Simulation summary

According to MS-B86bl, Ag2Te3 (Immm) has a DOS near E_F (about ±0.2 eV) of 0.276 states/eV per atom.
At the r²SCAN level, the (110) surface plane of ZnNbSc2 (P4/mmm) (6.5 Å film) shows a DOS near E_F (about ±0.2 eV) of 0.982 states/eV per atom.
At the PBEsol level, PuPt2Si2 (P4/nmm) (remark: not the ground state) shows a DOS near E_F (about ±0.2 eV) of 2.207 states/eV per atom, a spin polarisation of the electronic states near the Fermi level of 76.67 % and a maximum local spin moment of 4.937 μ_B.
According to HSE03, the (010) surface plane of MoNb11 (Cmmm) (6.9 Å film) has a DOS near E_F (about ±0.2 eV) of 1.090 states/eV per atom.
According to r2SCAN+rVV10+SOC, MoTa5 (Cmmm) has a DOS near E_F (about ±0.2 eV) of 1.051 states/eV per atom.
At the HISS level, the (101) surface plane of Al4Ti2Hf (I4/mmm) (16.6 Å film) shows a DOS near E_F (about ±0.2 eV) of 0.487 states/eV per atom.
At the HSE06 level, the (110) surface plane of InRh4Mg5 (P4/mmm) (6.6 Å film) (remark: doubtful) shows a DOS near E_F (about ±0.2 eV) of 0.479 states/eV per atom.
At the r2SCAN+rVV10 level, the (10-10) surface plane of NiAs-type palladium monotelluride (3.6 Å film) shows a DOS near E_F (about ±0.2 eV) of 0.591 states/eV per atom.
At the vdW-DF2 level, the (010) surface plane of CoNbAs (Pnma) (3.7 Å film) shows a DOS near E_F (about ±0.2 eV) of 0.652 states/eV per atom.
According to r²SCAN, FePt4 (R-3m) has a DOS near E_F (about ±0.2 eV) of 0.932 states/eV per atom, a spin polarisation of the electronic states near the Fermi level of -7.33 % and a maximum local spin moment of 3.290 μ_B.
At the r²SCAN level, a (001) film of Ti2As (about 14 Å thick, with Nb for the outermost Ti) shows a DOS near E_F (about ±0.2 eV) of 0.565 states/eV per atom.
At the PBEsol level, the (110) surface of MgRuCoGe (F-43m) (14.6 Å film) shows a DOS near E_F (about ±0.2 eV) of 0.933 states/eV per atom.
At the r²SCAN level, Au3V (P4/nmm) shows a DOS near E_F (about ±0.2 eV) of 0.660 states/eV per atom.
According to PBEsol, a (100) film of InPt2Ti2 (about 7 Å thick (on the ordered crystal's own axes)) has a DOS near E_F (about ±0.2 eV) of 1.103 states/eV per atom.
At the LDA level, a (001) film of TaHfSi (about 7 Å thick (on the ordered crystal's own axes), with Nb for the outermost Hf) shows a DOS near E_F (about ±0.2 eV) of 0.597 states/eV per atom.
At the LDA level, the (110) surface of CoNi5 (P4/mmm) (6.9 Å film) shows a DOS near E_F (about ±0.2 eV) of 1.570 states/eV per atom, a spin polarisation of the electronic states near the Fermi level of -80.26 % and a maximum local spin moment of 1.802 μ_B.
At the WC level, the (010) surface of AuAgSn2 (P21/m) (4.3 Å film) shows a DOS near E_F (about ±0.2 eV) of 0.458 states/eV per atom.
According to BEEF-vdW, the (11-20) surface plane of AuBaO2 (R-3m) (4.2 Å film) has a DOS near E_F (about ±0.2 eV) of 1.750 states/eV per atom.
At the vdW-DF3-opt1 level, the (100) surface plane of Sn7Au2Ni4 (C2/m) (19.7 Å film) shows a DOS near E_F (about ±0.2 eV) of 0.460 states/eV per atom.
According to PBEsol, the (100) surface plane of Zr2Sb (I4/mmm) (8.2 Å film) has a DOS near E_F (about ±0.2 eV) of 1.100 states/eV per atom.
According to HSE06, the (110) surface plane of RuTa2 (P4/mmm) (6.7 Å film) (remark: doubtful) has a DOS near E_F (about ±0.2 eV) of 0.697 states/eV per atom.
According to vdW-DF2, the (110) surface plane of TaRb2F2Br4 (C2/m) (11.9 Å film) has a DOS near E_F (about ±0.2 eV) of 0.529 states/eV per atom.
According to PBEsol, the (11-20) surface of V2Mn3CoSi2 (R3m) (3.9 Å film) (remark: doubtful) has a DOS near E_F (about ±0.2 eV) of 0.906 states/eV per atom, a spin polarisation of the electronic states near the Fermi level of -35.98 % and a maximum local spin moment of 1.871 μ_B.
According to HSE06, the (100) surface of IrZn8 (I4/mmm) (12.2 Å film) (remark: doubtful) has a DOS near E_F (about ±0.2 eV) of 0.272 states/eV per atom.
At the optB88-vdW level, the (11-20) surface plane of Ca5Sr3 (R-3m) (10.0 Å film) (remark: doubtful) shows a DOS near E_F (about ±0.2 eV) of 1.472 states/eV per atom.
At the r²SCAN level, a sheet of 2H-tantalum disulfide (3 layers) (remark: doubtful: the average over energy may be far from the value at the Fermi level itself, and can even change the other way) shows a DOS near E_F (about ±0.2 eV) of 0.758 states/eV per atom.
According to LDA, the (001) surface plane of AuPd2 (C2/c) (4.6 Å film) has a DOS near E_F (about ±0.2 eV) of 1.804 states/eV per atom.
According to LDA, NiCo2Rh (I4/mmm) has a DOS near E_F (about ±0.2 eV) of 1.353 states/eV per atom, a Fermi velocity averaged over the Fermi surface of 2.378 10⁵ m/s, a spin polarisation of the electronic states near the Fermi level of -48.89 % and a maximum local spin moment of 1.707 μ_B.
At the PBEsol level, Cr2SbTe6 (P-31m) (remark: not the ground state) shows a DOS near E_F (about ±0.2 eV) of 0.525 states/eV per atom, a spin polarisation of the electronic states near the Fermi level of -10.57 %, a Hill-averaged shear modulus G_H of 16.21 GPa, a modulus of elasticity (Hill average) of 43.50 GPa, a single-crystal elastic constant C11 of 78.10 GPa and a single-crystal elastic constant C12 of 35.24 GPa.
At the BEEF-vdW level, the (101) surface plane of BiTi3 (I4/mcm) (11.8 Å film) shows a DOS near E_F (about ±0.2 eV) of 1.165 states/eV per atom.
According to HSE06, the (10-11) surface plane of Al2Fe5 (R-3m) (10.2 Å film) has a DOS near E_F (about ±0.2 eV) of 0.273 states/eV per atom, a spin polarisation of the electronic states near the Fermi level of -2.80 % and a maximum local spin moment of 3.239 μ_B.
According to r²SCAN, a (100) film of InZnAu4Sr (about 7 Å thick) has a DOS near E_F (about ±0.2 eV) of 0.297 states/eV per atom.